Computed values

| formula | symmetry | functional | result |
|---|---|---|---|
| Co2O3 | Pbca | r2SCAN+U shifted to the HSE06 gap | onset of direct absorption at 1 per μm 3.66 eV; calculated onset above band gap 0.10 eV; onset of direct absorption at 10 per μm 3.81 eV; direct absorption at 589 nm 0.00 per μm; efficiency of an ideal solar cell 0.5 μm thick by direct absorption 0.7 % |
| CrW2O6 | P3 | r2SCAN+U | electron density of states mass 5.8 m_e; effective density of conduction states at 300 K 3.5e+20 per cm³; distance to the next conduction band of its spin 0.05 eV; distance to the conduction bottom of the other spin 0.79 eV; hole mass 3.3 m_e; hole density of states mass 4.5 m_e |
| EuGe2-type calcium disilicide | - | DFT-r2SCAN | absorption of a small sphere in water (400 to 700 nm) 8.8 μm²/μm³; absorption of a small sphere in water (700 to 1350 nm) 2.3 μm²/μm³ |
| LaAu5S4 | P-1 | DFT-r2SCAN | bulk over shear modulus 2.69; longitudinal sound speed 2.34 km/s; transverse sound speed 1.17 km/s; mean sound speed 1.31 km/s; Debye temperature 136 K; minimum lattice thermal conductivity 0.32 W/(m K) |
| ludwigite-type Ni2CoO2(BO3) | - | r2SCAN+U | magnetisation 0.29 T |
| Ca2Fe2C3 | C2/m | DFT-r2SCAN | colour CIELAB (L*) 71; colour CIELAB (a*) 3; colour CIELAB (b*) -1; colour CIELAB (C*) 3 |
| Cs2Na2P2Se6 | C2/m | r2SCAN+rVV10 | quadrupole coupling size (Na) 3.97 MHz; highest NQR line (Na) 2.23 MHz; field gradient Vzz (P) -0.28 ×10²¹ V/m²; field gradient's asymmetry (P) 0.93 |
| Na2OsF6 | P-31m | DFT-r2SCAN | field gradient Vzz (Na) 0.065 ×10²¹ V/m²; field gradient's asymmetry (Na) 0.00; quadrupole coupling size (Na) 0.162 MHz; highest NQR line (Na) 0.081 MHz; field gradient Vzz (F) 14.2 ×10²¹ V/m²; field gradient's asymmetry (F) 0.36 |